B2GP-PLYP-D3(BJ)//ωB97X-D3(BJ) predicts that the gas-phase dissociative electron attachment e⁻ + MoO2(NH2)(iPr-amd) → MoO2(NH2) + iPr-amd⁻ (iPr-amd: N,N'-diisopropylacetamidinato) (remark: not checked against measurements) has a thermochemical threshold energy at 0 K of 2.20 eV.

HSE predicts that Zr on Si's site next to interstitial Cu in alpha-quartz SiO2 (space group P3221) (charge 0, spin 1/2, about C1 symmetry, nucleus: Si with 4 O at 1.59 to 1.62 Å, 4.74 Å from the atom with the most spin) (remark: this charge is never the stable one; the isotropic part lacks core polarization) has an isotropic ²⁹Si hyperfine coupling a of -7.54 MHz and an axial ²⁹Si hyperfine coupling b (A∥ = a + 2b) of -0.40 MHz.

PBEsol on rescaled r2SCAN geometries gives the Ni-O pair (Ni on Ru's site and interstitial O) in Ru (space group P63/mmc) (96-site supercell, 1.75 Å apart, sharing no host neighbours, O beside 3 Ru) (remark: not checked against measurements) a binding energy (positive if they attract) of 0.731 eV.

r²SCAN predicts that Be impurity in elemental tantalum (space group P42/mnm) (remark: this method missed its lab check) has an equilibrium activation energy of diffusion as an interstitial, from its most stable site of 1.90 eV.

harmonic transition-state theory on r2SCAN+rVV10//rev-vdW-DF2 gives the reaction NiCp(NO)* → Ni(NO)* + (Cp)* on Ni-terminated δ-Ni2Si(100) (axes b < a < c) (remark: the same calculation in rev-vdW-DF2 missed its lab check on barriers; an adsorbate's ring lies on the surface, and has nearly left its metal) a log10 of the forward rate constant in s⁻¹ (200 °C) of 0.5, a log10 of the forward rate constant in s⁻¹ (300 °C) of 2.7 and a log10 of the forward rate constant in s⁻¹ (400 °C) of 4.3.

transition-state theory on r2SCAN+rVV10 gives one triplet O2 molecule in a-ZrO2 (at one cell's bottleneck, in a ring of 4 Zr and 4 O atoms, centred 1.69 Å from the nearest atom of the undisturbed glass, closest contact O to O 2.18 Å) (remark: not checked against measurements; a learned potential made the glass; bonds of the glass change; the search can miss sites where the gas takes an electron or reacts; for the intact gas, which may also react with the glass; the gas is partly an ion, which semilocal DFT favours; some of the gas's spin passes to the glass; a lower path may be missing; uncertain by an order of magnitude or more; a real film may be far more permeable) a log10 of the permeability in mol/(m s Pa) (that cell's, dilute gas, 25 °C) of -84.2, a log10 of the permeability in mol/(m s Pa) (that cell's, dilute gas, 200 °C) of -59.0 and a log10 of the permeability in mol/(m s Pa) (that cell's, dilute gas, 400 °C) of -46.2.

GGA-PBEsol predicts that a foreign Co atom on the (111) crystal face of iridium (space group Fm-3m) (substitutional Co in the topmost Ir layer midway between close-packed steps (type B, triangular microfacet), Co–Co spacing 8.1 Å in the step direction, unreconstructed vicinal (332) with 12.5 Å terraces) (remark: converged only to about 0.04 eV) has a change in the work function from the clean surface's of 0.14 eV.

r2SCAN on HSE06 geometries gives a Nb substitutional on Hf complexed with an O interstitial in baddeleyite-type hafnium(IV) oxide (charge 0, spin 1/2, about C1 symmetry, nucleus: Nb with 7 O at 1.93 to 2.33 Å, part of the defect, 3.66 Å from the atom with the most spin) (remark: this charge is never the stable one) a net spin on the atom (in its Voronoi cell) of -0.001 electrons.

r2SCAN+rVV10 predicts that the band of the bend of OH bonded to two Al (the highest in wavenumber of 3 such; 2 modes per cell) at the reacting site before the step O-H* + HfCl4 → O-HfCl3* + HCl on amorphous Al2O3 with 7.2 OH per nm² (1.1 nm² cell) (remark: such values missed their lab check in r2SCAN+rVV10; one small patch, and a learned potential made the glass; other bonds also changed, which the equation doesn't show) has a harmonic wavenumber (intensity-weighted mean) of 1088 cm-1 and a harmonic wavenumber with D in place of H of 809 cm-1.

HSE06 on r2SCAN+rVV10 geometries gives lithium and hafnium co-doped zinc blende GaN, 8.33 at.% Li and 16.7 at.% Hf on the cation sublattice (no applied stress, one SQS realization with cell contents Ga36Hf8Li4N48) (remark: not checked against measurements) an energy relative to the wurtzite phase of 87.8 meV per formula unit.

transition-state theory with Eckart tunneling on CCSD(T)//ωB97X-D3(BJ) predicts that gas-phase SiH2Cl2 activation by IrCl(CO)3 through oxidative addition to yield IrH(SiHCl2)Cl(CO)3 (remark: the same calculation in ωB97M-V missed its lab check on rates; may be far slower at low pressure; its basis overbinds saddles with such heavy atoms, so the barrier is probably too low) has a log10 of the rate constant in cm³ molecule⁻¹ s⁻¹ (100 °C, high-pressure limit) of -18.0, a log10 of the rate constant in cm³ molecule⁻¹ s⁻¹ (200 °C, high-pressure limit) of -17.4, a log10 of the rate constant in cm³ molecule⁻¹ s⁻¹ (300 °C, high-pressure limit) of -17.0 and a log10 of the rate constant in cm³ molecule⁻¹ s⁻¹ (400 °C, high-pressure limit) of -16.7.

rev-vdW-DF2 predicts that CuI on the (101) face of Al/Cu-terminated θ-CuAl2 has a zero-point energy change on adsorption of 0.02 eV, a net Bader charge on the adsorbate of -1.32 e, a work function change on adsorption (one adsorbate per 1.41 nm²) of -0.03 eV and a highest harmonic wavenumber of the adsorbate of 174 cm-1.

r2SCAN+rVV10 predicts that one Pb atom on free-standing monolayer 1T-HfS2 with one S vacancy in the upper face (where it lands from below) has a Bader charge of Pb of 0.79 e, a shortest Pb-S distance of 2.70 Å and a shortest Pb-Hf distance of 3.10 Å.

HSE06 ΔSCF predicts that an O atom (bonded to 3 Ga at 1.87 to 1.92 Å; 3.0 Å from the defect's centre; 4.6 Å into the amorphous InGaZnO4 from the other interface) at an O vacancy (charge +2; 6.5 Å into the amorphous InGaZnO4 from the interface) in a stack of all-amorphous HfO2-on-InGaZnO4 stack (remark: atoms' shifts narrowly missed their lab check; one small model of the interface) has a core-level O 1s binding-energy shift (relative to the mean line inside the amorphous InGaZnO4 without the defect) of 1.38 eV.

r2SCAN+rVV10 predicts that the P21/c monoclinic phase of ZrO2 with Sr dopants on 6.25% of cation sites and Nb co-dopants on 12.5% (no applied stress, one SQS realization with cell contents Zr26Nb4Sr2O64) has a mean Born effective charge of Nb of 6.16 e, a mean Born effective charge of Zr of 5.36 e, a mean Born effective charge of Sr of 2.64 e and a mean Born effective charge of O of -2.64 e.

PBEsol ΔSCF on r2SCAN+rVV10 geometries gives a C atom (bonded to O and Co; one of 6 alike) of gaseous dicobalt octacarbonyl (Co2(CO)8) (isolated, in vacuum) a core-level C 1s binding energy (from the vacuum level, calibrated to one measured line) of 293.83 eV and a core-level C 1s binding-energy shift (relative to C bonded to 4 H in gaseous CH4) of 2.99 eV.

PBEsol on r2SCAN geometries gives Sn interstitial in a-Pd80Si20 (largest-void insertion with ionic relaxation, mean of the per-site values) (remark: not checked against measurements; a learned potential made the glass) a solution energy (against bulk Sn) of -0.65 eV and a solution energy at the easiest hop's saddle (against bulk Sn) of 0.39 eV.

r²SCAN predicts that Ca-substituted InP (F-43m, 3.12% Ca occupancy on the In site, 6.1×10²⁰ cm⁻³) (r2SCAN+rVV10-optimized lattice of the undoped material, ordered uncharged dopants) (remark: not checked against measurements) has a change from spin-orbit coupling in the Fermi level's depth in the band (undoped host with as many holes in rigid bands) of 0.028 eV.

RPBE//rev-vdW-DF2 gives SiH4* → SiH3* + H* on Si-terminated PtSi(011) (b < a < c) with 6.3 Cl nm⁻² preadsorbed (A = 1.58 nm²) (remark: the surface itself rearranges; it binds differently on the clean surface) an energy of the transition state less that on the clean surface, both relative to the gas of 0.43 eV.

ωB97M-V//ωB97X-D3(BJ) gives the gas-phase dissociation ZrCl3(hfac)⁻ → ZrCl3⁻ + hfac (hfac: hexafluoroacetylacetonato) (remark: not checked against measurements; a ground state's spin is unsure) a dissociation energy at 0 K of 6.72 eV.

r²SCAN gives the O atom (of those within 4 Å) whose 1s level changes most at an O vacancy (charge +2) in amorphous InGaZnO_x (In/Ga/Zn molar ratio 2/3/1) (remark: such values missed their lab check; a learned potential made the glass; some sites include a lasting rearrangement of the glass) a size of the quadrupole coupling C_Q of ¹⁷O (mean over the 7 sites where it's bonded to 1 In and 2 Ga) of 4.91 MHz and a size of the quadrupole coupling C_Q of ¹⁷O (mean over the 4 sites where it's bonded to 1 In, 2 Ga and 1 Zn) of 2.65 MHz.

r2SCAN ΔSCF on r2SCAN+rVV10 geometries gives a surface O atom (bonded to 3 Zn, and to Si of the adsorbate; 0.1 Å below the adsorbate-free surface's top heavy atom) beside reacted Si2H6 (split into H4Si2 (on O and Zn) and 2 × H (on Zn)) on bare wurtzite ZnO(10-10) (coverage 0.75 per nm²) (remark: its lab check passed, but had no case like this; other products may be lower) a core-level O 1s binding energy (from the vacuum level of the adsorbate-free surface, calibrated to one measured line) of 536.55 eV, a core-level O 1s binding-energy shift (relative to the substrate's own line) of 1.08 eV, an initial-state part of the O 1s shift (relative to the substrate's own line) of 0.57 eV and a final-state (screening) part of the O 1s shift (relative to the substrate's own line) of 0.51 eV.

HSE06 ΔSCF on r2SCAN geometries predicts that an In atom (neighbours O at 2.14, 2.16, 2.19, 2.26, 2.32 and 2.37 Å; nearest metal Zn at 3.03 Å; 2.49 Å from the defect) at interstitial H (charge +1; as a hydroxyl; nearest metals Zn at 2.3 Å, In at 2.5 Å, In at 2.5 Å, In at 2.7 Å and In at 2.8 Å) in amorphous In-Zn oxide (In:Zn = 1:3) (remark: not checked against measurements; a learned potential made the glass; without the cell's charged background, about 0.2 eV higher per unit of positive charge) has a core-level In 3d binding-energy shift (relative to its element's mean in the defect-free film) of 0.39 eV.

ωB97M-V//ωB97X-D3(BJ) gives the gas-phase dissociative ionization e⁻ + Se(NH2)(NEt2) → Se(NH2)⁺ + NEt2 + 2 e⁻ (remark: not checked against measurements; spin-contaminated) a thermochemical threshold energy at 0 K of 10.42 eV.

RPBE on r2SCAN+rVV10 geometries gives a RuAl/Hf0.5Zr0.5O2/RuAl capacitor (polar Pca2_1 (001) film, (110) electrodes, short-circuited) (8 cation planes thick, ordered alloy, CsCl-type RuAl strained to fit the film, abrupt single-domain model, polarization counted from cubic fluorite, with 1/2 O removed for each outermost cation at its top interface, polarized away from the top interface) (remark: not checked against measurements; includes any change in the interface's reconstruction) an energy change from the stoichiometric interface (relative to O2 at 0 K, uncorrected) of 3.08 eV per O removed.

DD-r2SCAN gives a vacancy of Te next to a vacancy of Te in zinc-blende CdTe (space group F-43m) (in its lowest form at each charge) (remark: not checked against measurements) a lowest principal value of the elastic dipole (positive if it expands the crystal) (charge 0) of -12.9 eV, a middle principal value of the elastic dipole (positive if it expands the crystal) (charge 0) of -9.2 eV and a highest principal value of the elastic dipole (positive if it expands the crystal) (charge 0) of -6.7 eV.

r2SCAN with HSE06 band edges predicts that a Se substitutional on O in bromellite (beryllium monoxide) (remark: the carriers may be the host's own; the host's gap may be too narrow; the carriers probably lie mostly on the host's atoms) has a transition level above valence band (0/-2) of 8.96 eV and a transition level below conduction band (0/-2) of 0.61 eV.

HSE gives a Ga vacancy near the GaN(0001)/HfO2 interface (in GaN, 1.6 Å from interface 2 (GaN (000-1), N face, against HfO2), 4 N neighbours) (remark: one site in one model) a net spin moment (charge state +1) of 0.00 μB and a shortest distance across the vacancy, N-N (charge state +1) of 1.23 Å.

BEEF-vdW on rev-vdW-DF2 geometries predicts that an ordered monolayer of the phosphonic acid C11H25O4P (R-PO(OH)2 → RPO3H* + ½ H2, R = 11-hydroxyundecyl) on clean (110) facet of NiAl (grafting density 3.46 molecules/nm², 2 per simulation cell) (remark: this kind of calculation missed its lab check; such changes were mostly too negative) has a change in work function on coating of -1.15 eV.

r2SCAN on r2SCAN+rVV10 geometries gives the reaction Si-CH3 + H2S → Si-SH + CH4 of one molecule with one Si-CH3 bond in OSG network (SiCOH) of composition Si30C10O55H30 with a third as many CH3 groups as silicon atoms (lowest among the bonds of this kind examined) (remark: barely checked against measurements; the glass is a bond-switching model; probably about 0.2 eV too low, to judge by coupled cluster on molecules) a transition-state energy (relative to the free gas and the empty glass) of 2.24 eV.

HSE gives a Ga substitutional on Si complexed with a H interstitial defect in 4H-carborundum (space group P63mc) (ground-state structure at each charge state q) (remark: the pair may not be bound; not checked against measurements) a change in formation energy at a hydrostatic volume change of -1.5% (charge -2, Fermi level at the valence band top) of 164 meV, a change in formation energy at a hydrostatic volume change of +1.5% (charge -2, Fermi level at the valence band top) of -162 meV, a change in formation energy at -2% biaxial strain in the (001) plane (charge -2, Fermi level at the valence band top) of 160 meV, a change in formation energy at +2% biaxial strain in the (001) plane (charge -2, Fermi level at the valence band top) of -530 meV, a change in formation energy at -1% strain under uniaxial stress along [100] in the most favourable orientation (charge -2, Fermi level at the valence band top) of -76 meV and a change in formation energy at +1% strain under uniaxial stress along [100] in the most favourable orientation (charge -2, Fermi level at the valence band top) of -146 meV.

r2SCAN+rVV10 gives the reaction Ca* + 2 F* + HNMe2(g) → Ca vacancy + CaF(NMe2)(g) + HF(g) at a top Ca atom (originally bonded to 7 F) on CaF2(111) surface (cell area 1.52 nm²) (remark: this method missed its lab check on which materials etch) an overall reaction energy per atom removed of 8.21 eV.